Computed values

formula & symmetry & functional & volume [Å³/atom] \\
\hline
Ag2Ta2Se5 & P21/m & r2SCAN+rVV10 & 21.5 \\
AlCrGeSe5 & P2/c & r2SCAN+rVV10 & 25.5 \\
SbS2F6 & P-1 & r2SCAN+rVV10 & 15.0 \\
AgGaNb2S5 & P3m1 & r2SCAN+rVV10 & 19.2 \\